DFT results

water-only wet etch step on an oxidized Nb nitride surface (cluster NbO(OH)2-NHNbO(OH)2, Nb-N bond hydrolyzed), hydrolysis pathway, in pure water, 3 extra water molecules treated explicitly; r2SCAN-D4/SMD//B3LYP-D4 (remark: this method missed its lab check; the metal has fewer neighbors than in many solids, so may react far more easily than its film; the metal may hold too few waters; ωB97M-V's barriers on metals are below measured ones; forms with a further bridge, which can be much lower, were left out); ΔG‡(25 °C, largest rise from reactants or any earlier minimum) 28.6 kJ/mol; decadic logarithm of the Eyring–Polanyi rate per bond in s⁻¹ at 25 °C in neat water 7.8
polar-oriented GaN with Si3N4 overlayers, N atom (bonded to 4 Ga at 1.93 to 1.98 Å; 3.1 Å from the defect's centre; 6.0 Å into the GaN from the interface at the N face (000-1) of GaN) at an N vacancy (charge +1; 6.0 Å into the GaN from the interface at the N face (000-1) of GaN) in a stack; HSE06 (remark: one small model of the interface); ground-state IAO charge of N -0.84 e
bare (0001) surface of α-quartz SiO2, closed by siloxane bridges, one impact of a neutral 25 eV Ne atom, incident along the normal, aimed at a point 0.1 Å from the highest Si atom, on a line that passes 1.57 Å from O at the top and 1.51 Å from O 0.1 Å below the top, slab at 0 K, depths below the host's highest atom, negative above it; r2SCAN molecular dynamics (remark: one trajectory, not a mean); kinetic energy of the target slab 0.8 fs into the simulation 0.00 eV; kinetic energy of the target slab 5 fs into the simulation 0.00 eV; kinetic energy of the target slab 9.3 fs into the simulation 0.01 eV; kinetic energy of the target slab 14.5 fs into the simulation 0.86 eV; kinetic energy of the target slab 17.5 fs into the simulation 4.82 eV; kinetic energy of the target slab 27 fs into the simulation 11.83 eV
the reaction MoCp(CO)2(NO)* + O* → Mo(CO)2(NO)* + cyclo[CH(O)CHCHCHCH]* on Mo(110) precovered with 11.4 O per nm², 1.75 nm² cell; rev-vdW-DF2 (remark: this method missed its lab check on clean surfaces' barriers; the layer rearranges into a higher form than its reference, and a lower one may exist; the layer rearranges into a lower form than its reference; the layer has a lower arrangement that the search missed; the path's real top is probably higher; only an estimate, as no saddle converged); reaction barrier referenced to the separately adsorbed reactants 4.19 eV
m-ZrO2, C-for-O substitution next to a Nb-for-Zr substitution, charge +3, on the O site with 3 Zr at 2.05 to 2.16 Å, atom: C with 2 O at 1.49 to 1.50 Å, 1 Nb at 2.03 Å and 2 Zr at 2.41 to 2.81 Å, part of the defect; HSE06 ΔSCF on r2SCAN geometries (remark: such values missed their lab check); C 1s core-level shift with respect to the carbon interstitial in the +4 charge state -6.10 eV
Ge(100)-(2×1), with one H on each dimer atom, after adsorbing 18.8 O per nm², removal of one surface atom as Ge(g), 1.28 nm² cell; r2SCAN+rVV10 (remark: not checked against measurements; a rebuilt layer, which a real surface needn't reach; an upper bound); removal energy at the easiest site found, with any ligands taken from the surface 5.53 eV
amorphous In-Ga-Zn-O (In:Ga:Zn = 2:3:1), In atom (bonded to 6 O; 3.72 Å from the defect) at an O vacancy holding one H (charge +1; as H on metal; the missing O was bonded to 2 In and 2 Ga; nearest metals Ga at 1.9 Å, In at 2.3 Å, Ga at 2.5 Å, In at 2.8 Å and Ga at 3.6 Å); LAK on r2SCAN geometries (remark: such values missed their lab check, which had only other elements; a learned potential made the glass); ¹¹⁵In NMR quadrupolar coupling parameter C_Q -263 MHz
polar o-Hf0.5Zr0.5O2 with 6.25% of the cations replaced by Mg and 3.12% of the O sites left vacant as compensation, (001) epitaxial film, 0% biaxial strain, alloy modeled by one Hf15Zr15Mg2O62 SQS, polarization reversal of 32 formula units along the lowest path found without constraints; PBEsol (remark: not checked against measurements); polarization reversal barrier 27.3 meV per formula unit